Y2Sc3AlN6 (No. 12), neutral Sc vacancy (V(Sc)) (site 2 of 2), 36-atom cell, from the pure elements / MACE-MPA-0+D3(BJ) (machine-learned potential) / ΔEf 8.14 eV
Fe2CoNi2 (No. 8), Mn at the Fe position (Mn(Fe)) (next to 2 Co, 4 Fe and 6 Ni), 25% Mn / r2SCAN (remark: doubtful: the average over energy may be far from the value at the Fermi level itself, and can even change the other way) / N(E) within ~0.4 eV of EF 0.770 states/eV per atom
Na2TaNbO6 (No. 148) / LDA / theoretical widest DOS gap near the Fermi level EF 2.168 eV / theoretical E_LUMO − E_HOMO 2.168 eV
Zr2GeSiO8 (No. 35), neutral Zr vacancy (V(Zr)) (site 2 of 2), 24-atom cell / mBJ (remark: doubtful) / net spin magnetisation per cell 4 Bohr magnetons